Calculated properties

According to r2SCAN, Ti solute atom at a CSL interface of Cu(111) and Mo(110) (one impurity atom per 1.11 nm², near-coincidence match of 10:8 surface cells, in-plane rotation 5.3°, misfit accommodated by straining the molybdenum 0.3% and -1.7%) (remark: not checked against measurements; an idealized interface, with no sites tried inside the Mo; the conductor would break within itself first) has an E_seg^FS, solute from a bulk substitutional site in Cu to the Cu fracture surface (negative = binding) of -0.09 eV. At the LAK on r²SCAN geometries level, an In atom (bonded to 5 O; to 4 O without the defect; 2.71 Å from the defect) at an O vacancy holding two H (charge +2; as one H on metal and a hydroxyl; the missing O was bonded to 2 In and 2 Ga; nearest metals Ga at 1.8 Å, In at 2.4 Å, Ga at 2.4 Å, In at 2.4 Å and Ga at 3.4 Å) in amorphous In-Ga mixed oxide with a molar In-to-Ga ratio of 3:1 (remark: such values missed their lab check, which had only other elements; a learned potential made the glass) shows a QCC C_Q for In-115 of -378 MHz. At the LAK on r²SCAN geometries level, an O atom (bonded to 2 Ga and 1 Zn at 1.80 to 2.17 Å) in amorphous Ga-Zn mixed oxide with a molar Ga-to-Zn ratio of 2:1 (defect-free, melt-quenched sample 5) (remark: such values missed their lab check; a learned potential made the glass) shows a ¹⁷O quadrupole coupling constant (C_Q) of 3.75 MHz. At the ωB97M-V//ωB97X-D3(BJ) level, the gas-phase dissociative ionization e⁻ + As(NEtMe)2(OH) → As(NEtMe)(OH)⁺ + NEtMe + 2 e⁻ (remark: not checked against measurements) shows a 0 K thermochemical threshold energy of 8.74 eV. According to r²SCAN+rVV10, the band of the O-H stretch of hydrogen-bonded OH bonded to two Zr (the lower in wavenumber of 2 such; one mode per cell) at the reacting site after the step O-H* + SiMe3(NMe2) → O-SiMe3* + HNMe2 on hydroxyl-covered monoclinic ZrO₂(001) with 7.5 bridged OH groups per nm² (cell area 1.1 nm²) (remark: such values missed their lab check in r2SCAN+rVV10; the product may have lower forms; rough for a hydrogen-bonded group) has an anharmonicity-corrected wavenumber (Morse model) of 3125 cm-1. At the HSE06 on r²SCAN geometries level, an O atom (bonded to 1 Ga and 2 Zn; to 1 Ga and 3 Zn without the defect; 2.42 Å from the defect) at interstitial H (charge +1; as a hydroxyl; nearest metals Zn at 2.3 Å, Zn at 2.4 Å, Zn at 2.4 Å, Zn at 2.6 Å and Ga at 3.6 Å) in amorphous Ga-Zn oxide (Ga:Zn = 1:1) (remark: such values missed their lab check; a learned potential made the glass; the sign means little, as η is near 1) shows a ¹⁷O quadrupole coupling constant (C_Q) of 3.93 MHz. At the r²SCAN ΔSCF on r²SCAN+rVV10 geometries level, a surface Ta atom (bonded to 10 Ta, and to Br of the adsorbate; level with the adsorbate-free surface's top heavy atom; one of 3 alike) beside reacted HBr (split into Br (on Ta) and H (on Ta)) on clean Ta(110) (coverage 0.81 × 10¹⁴ cm⁻²) (remark: other products may be lower) shows a Ta 4f7/2 core-level binding energy relative to E_F (calibrated against one experimental peak) of 22.05 eV, a Ta 4f7/2 chemical shift referenced to the substrate's own Ta 4f7/2 line of 0.49 eV, an initial-state Ta 4f7/2 chemical shift referenced to the substrate signal of 0.59 eV and a final-state contribution to the Ta 4f7/2 core-level shift relative to the substrate peak of -0.10 eV. According to PBEsol on r²SCAN geometries, dissolved Cr in MoN (Pnma) (rich limits set by the pure elements or spontaneous vacancies, ignoring other compounds) (remark: the same calculation in r2SCAN missed its lab check; the perfect host can distort, which makes this less sure; this route is in doubt) has a Mo-rich equilibrium activation enthalpy of diffusion via V_Mo, with its most stable site as the zero of energy of 3.66 eV and an activation energy for Mo-vacancy-mediated diffusion at equilibrium under N-rich conditions, referenced to the most stable site of 2.59 eV. At the r²SCAN ΔSCF level, an O atom (neighbours Ga at 1.84 Å (which has 4 O), In at 2.01 Å (4 O), In at 2.31 Å (6 O)) in a-InGaZnO (In:Ga:Zn = 2:1:3) (defect-free, melt-quenched sample 6) (remark: not checked against measurements; a learned potential made the glass) shows an O 1s XPS binding energy shift vs. the mean over O atoms in the defect-free film of 0.12 eV. At the TASK level, a Ge vacancy near the interface of GeO2 on Ge(001) (0.1 Å into the amorphous GeO2 from interface 2, at a site bonded to 1 Ge + 3 O) (remark: one site in one model; one charge is only metastable; includes a wider rearrangement of the stack; not converged with the cell's size; the same calculation in HSE06 missed its lab check) shows a thermodynamic transition level ε(+2/0) relative to the Ge valence band maximum of -1.12 eV. According to r²SCAN+rVV10, tetragonal P42/nmc ZrO₂ with Si and Ce substituting 3.12% and 3.12% of the cations, respectively (unstressed, disorder represented by a single Zr₃₀SiCeO₆₄ quasirandom cell) has a cell volume divided by the number of cation sites of 33.61 Å³. According to HSE06 on r²SCAN geometries, interstitial Hf in amorphous Si₃N₄ (q = 0, cell-to-cell mean) (remark: not checked against measurements; a learned potential made the glass; the guest binds to a flaw of the glass in some cells; a lower path may be missing) has an overall barrier to travel 10 Å from the most stable position of 5.81 eV. At the LC-ωPBE-D3(BJ)/SMD//B3LYP-D4 level, the aqueous cleavage of the Si-O bond of Si-OH at a corner of the cube Si8O12, whose other corners bear H (a cluster model of SiO2) by HF2⁻ (3 additional explicit H₂O, etchant at 1 mol L⁻¹, associative reaction path) (remark: this method missed its lab check) shows a Gibbs energy of activation at 25 °C taken as the largest increase from the reactants or any preceding minimum of 62.3 kJ mol⁻¹ and a common logarithm of the transition-state theory (TST) rate per bond per second in 1 molar etchant at 25 °C of 1.9. At the PBEsol on HSE06 geometries level, F replacing O next to interstitial H in rocksalt MgO (charge +1, spin 1/2, about C3v symmetry, nucleus: Mg with 6 O at 2.08 to 2.12 Å, 3.59 Å from the atom with the most spin, mean of 6 alike) (remark: this charge is never the stable one) shows a C_Q(²⁵Mg) of 0.61 MHz and a spin density integrated over the atom's Voronoi cell of 0.004 electrons. According to r2SCAN, an O atom (bonded to 3 In and 1 Zn; 2.47 Å from the defect) at interstitial H (charge -1; as H on metal; nearest metals Zn at 1.7 Å, In at 1.9 Å, In at 2.2 Å, In at 2.8 Å and In at 3.2 Å) in a-InGaZnO (In:Ga:Zn = 3:1:2) (remark: not checked against measurements; a learned potential made the glass; usually not the lowest form at this charge; without the cell's charged background, about 0.2 eV higher per unit of positive charge; with the core hole its sign may differ) has an initial-state oxygen 1s core-electron binding energy minus its mean value in the film without defects of -0.15 eV and an initial-state O 1s core-level shift (CLS) from the same atom's binding energy in the pristine structure of -0.37 eV. According to LAK on r²SCAN geometries, a Zn atom (bonded to 4 O; 2.57 Å from the defect) at an O vacancy (charge +2; the missing O was bonded to 4 Zn; nearest metals Zn at 2.3 Å, Zn at 2.4 Å, Zn at 2.6 Å, Zn at 3.3 Å and Zn at 3.4 Å) in amorphous Ga-Zn oxide (Ga:Zn = 1:5) (remark: such values missed their lab check; a learned potential made the glass) has a C_Q(⁶⁷Zn) of 35.6 MHz. According to rev-vdW-DF2, RhCl(PF₃)₂* → Rh(PF₃)₂* + Cl* on Rh(111) precovered with 5.1 C₂H₅/nm² (surface cell area 1.57 nm²) (remark: this method missed its lab check on clean surfaces' barriers; the barrier may be too high, as the path starts above the reactants' lowest state; no saddle was found on the path) has an energy barrier of the proposed pathway from the adsorbed reactant of 0.30 eV, an apparent activation energy along the proposed path, relative to the reactant in the gas phase of -1.54 eV and an E_max(covered) − E_max(clean) along the proposed path, each referenced to the gas of 1.71 eV. According to LDA, Ca/Ge co-doped rocksalt AlN with 4.17% Ca and 4.17% Ge on the cation sites (unstressed, disorder represented by a single Al₄₄Ca₂Ge₂N₄₈ quasirandom cell) (remark: the same calculation in r2SCAN+rVV10 missed its lab check) has an energy relative to the wurtzite phase of 242.7 meV per formula unit. According to harmonic transition-state theory on optB88-vdW//rev-vdW-DF2, the reaction Ru(Me-amd)2(CO)2* → Ru(Me-amd)2(CO)* + CO* on Al-terminated RuAl(100) precovered with 4.3 C2H5 per nm² (1.61 nm² cell, Me-amd: N,N'-dimethylacetamidinate) (remark: the same calculation in rev-vdW-DF2 missed its lab check on clean surfaces' barriers; may be too fast, as any rise to the separated fragments isn't counted) has a lg(k_fwd/s⁻¹) at 200 °C of -13.8, a lg(k_fwd/s⁻¹) at 300 °C of -10.1, a lg(k_fwd/s⁻¹) at 400 °C of -7.4 and a log10 of the unblocked reaction probability per gas-surface encounter at 300 °C (no blocking by the layer) of -19.5. At the HSE06 ΔSCF on r²SCAN geometries level, an O atom (neighbours Ga at 1.86 Å (which has 4 O), Ga at 1.88 Å (4 O), Ga at 1.96 Å (5 O); 2.95 Å from the defect) at an O vacancy holding one H (charge -1; as H on metal; the missing O was bonded to 3 Ga; nearest metals Ga at 1.9 Å, Ga at 2.1 Å, Ga at 2.4 Å, Ga at 2.7 Å and Ga at 3.4 Å) in amorphous In-Ga mixed oxide with a molar In-to-Ga ratio of 1:2 (remark: not checked against measurements; a learned potential made the glass; it may ionize in a larger cell; metals trap two of the electrons, and in HSE06 such forms are almost never as stable as charge +1; without the cell's charged background, about 0.2 eV higher per unit of positive charge) shows an O 1s XPS binding energy shift vs. the mean over O atoms in the defect-free film of 0.69 eV. At the ωB97M-V//ωB97X-D3(BJ) level, the gas-phase dissociation Mg(EtCp)(OH)⁻ → Mg(EtCp)⁻ + OH (remark: not checked against measurements; the ion is at best metastable) shows a reaction energy for dissociation at 0 K of 3.58 eV. At the HSE06 ΔSCF on r²SCAN+rVV10 geometries level, an N atom (in C8H17FeN2; bonded to 2 C and Fe; accepting an H bond from O; one of 2 alike) of the adsorbed product of the step O-H* + Fe(iPr-amd)2 → O-Fe(iPr-amd)* + HiPr-amd (iPr-amd = N,N'-diisopropylacetamidinato) on silanol-terminated SiO₂ (α-cristobalite, (101) face) with 4.9 single ≡Si–OH sites per nm² (coverage 0.61 × 10¹⁴ cm⁻²) (remark: not checked against measurements; the product may have lower forms; less sure, as electrons probably drifted into a level that the hole pulls down) shows a N 1s binding energy shift relative to N bonded to 3 H in gas-phase NH₃ of -2.35 eV. According to LAK on r²SCAN geometries, an O atom (bonded to 3 Ga; 2.88 Å from the defect) at an O vacancy with two H 4.0 and 5.8 Å away (charge +2; as one H on metal and a hydroxyl; the missing O was bonded to 3 Ga; the metals nearest to the vacant site are Ga at 2.1 Å, Ga at 2.2 Å, Ga at 2.6 Å, Ga at 2.8 Å and Ga at 3.0 Å) in amorphous In-Ga oxide (In:Ga = 1:5) (remark: such values missed their lab check; a learned potential made the glass; includes a lasting rearrangement of the glass) has a ¹⁷O quadrupole coupling constant (C_Q) of 6.38 MHz. At the HSE06 level, Ga replacing Sb in rhombohedral Sb₂Te₃ (remark: an unsure finite-size correction; a charge may not be stable; this method missed its lab check on levels) shows a ZPL (e⁻ capture at q = -1) of 0.31 eV. According to r2SCAN, the metal atom (of those within 4 Å) whose 1s level changes most at interstitial H (charge +1) in reduced-density amorphous InGaZnO₄ (ρ = 5.53 g cm⁻³) (remark: such values missed their lab check, which had only other elements; a learned potential made the glass; some sites include a lasting rearrangement of the glass) has a mean magnitude of the ¹¹⁵In quadrupolar coupling constant C_Q over 12 sites where that atom is In of 249 MHz, an unsigned quadrupolar coupling C_Q of the ¹¹⁵In nucleus, lowest value among 12 sites where the species is In of 163 MHz, a magnitude of the ¹¹⁵In NQCC C_Q, highest of 12 In-occupied sites of 328 MHz, a spread (1 s.d.) in the absolute value of the nuclear quadrupole coupling constant C_Q of ¹¹⁵In among 12 sites where the atom is indium of 47 MHz and a ¹¹⁵In NMR quadrupolar coupling magnitude abs(C_Q), averaged over the 8 sites with 5 In–O bonds each of 264 MHz. At the LAK on r²SCAN geometries level, an O atom (bonded to 2 In and 1 Ga; 3.20 Å from the defect) at an O vacancy (charge +2; the missing O was bonded to 4 In; nearest metals In at 2.3 Å, In at 2.4 Å, In at 2.6 Å, In at 2.7 Å and Ga at 3.3 Å) in a-InGaZnO (In:Ga:Zn = 3:2:1) (remark: such values missed their lab check; a learned potential made the glass; the structure isn't a minimum in HSE06) shows a ¹⁷O quadrupole coupling constant (C_Q) of 5.21 MHz. At the r²SCAN+rVV10 level, a surface Zn atom (bonded to F and 2 O, and to Cl of the adsorbate; 1.0 Å below the adsorbate-free surface's top heavy atom) beside reacted SiCl4 (split into Cl3Si (on O) and Cl (on Zn)) on wurtzite ZnO(101̄0) bearing 11.9 F per nm² after fluorination (coverage 0.75 × 10¹⁴ cm⁻²) (remark: the surface is metastable, as it has a lower form; other products may be lower) shows a zinc–fluorine bond length of 1.97 angstrom, a distance from Zn to its nearest bonded O neighbour of 2.07 angstrom, a length of the longest zinc–oxygen bond of 2.10 angstrom and a zinc–chlorine bond distance to the adsorbate of 2.30 angstrom. According to ωB97M-V/SMD//B3LYP-D4, the Sn–O bond-breaking reaction of HF with the Sn(CH₃)₂(OH)-OSn(OH)₂CH₃ cluster (Sn-oxo photoresist model) in water (plus 3 explicit H2O, etchant conc. 1 M, route beginning with attachment of the incoming group to the metal) (remark: this method missed its lab check; the change with temperature is unreliable; the metal has fewer neighbors than in many solids, so may react far more easily than its film; the metal may hold too few waters; ωB97M-V's barriers on metals are below measured ones; forms with a further bridge, which can be much lower, were left out) has a Gibbs energy of activation at 80 °C taken as the largest increase from the reactants or any preceding minimum of 29.8 kJ mol⁻¹ and a common logarithm of the transition-state theory (TST) rate per bond per second in 1 molar etchant at 80 °C of 8.5. According to RPBE on r²SCAN+rVV10 geometries, the short-circuited Ru(0001)/Pca2_1-Hf₀.₅Zr₀.₅O₂(111)/Ru(0001) heterostructure (6 cation planes thick, ordered alloy, hcp Ru strained to fit the film, abrupt single-domain model, polarization counted from cubic fluorite, with Pt in place of the metal of the electrode's first plane at its top interface) (remark: not checked against measurements) has a Φ_Bn(P↑) − Φ_Bn(P↓), averaged over both interfaces of -0.21 eV and an energy difference between the two polarisation directions (upward minus downward) of -0.29 J/m2. According to ωB97M-V//ωB97X-D3(BJ), the gas-phase dissociation CoCp(C2Me2)⁻ → CoCp⁻ + MeC≡CMe (C2Me2: 2-butyne) (remark: not checked against measurements; a structure keeps a stray imaginary mode) has a reaction energy for dissociation at 0 K of 1.87 eV. At the PBEsol ΔSCF on r²SCAN geometries level, Y replacing Al next to the N self-interstitial in wurtzite AlN (charge -3, atom: Al with 5 N at 1.91 to 2.02 Å, 2.0 Å from the defect) (remark: such values missed their lab check, which had only other elements) shows an Al 2p core-level shift relative to the perfect crystal of -1.70 eV. According to transition-state theory with Eckart tunneling on r²SCAN-D4//ωB97X-D3(BJ), the gas-phase protonolysis Ir(acac)(CO)₂ + CH₃SH → Ir(CH₃S)(CO)₂ + Hacac (Hacac: acetylacetone (enol), acac: acetylacetonate) (remark: the same calculation in ωB97M-V missed its lab check on rates; in ωB97M-V at 300 °C it's limited by the products' separation, so only an upper bound; part of the path wasn't followed, so the barrier may be higher) has a log10 of the high-pressure-limit rate constant (cm³ molecule⁻¹ s⁻¹) at 100 °C of -22.5, a log10 of the high-pressure-limit rate constant (cm³ molecule⁻¹ s⁻¹) at 200 °C of -19.5, a log10 of the high-pressure-limit rate constant (cm³ molecule⁻¹ s⁻¹) at 300 °C of -17.5 and a log10 of the high-pressure-limit rate constant (cm³ molecule⁻¹ s⁻¹) at 400 °C of -16.2.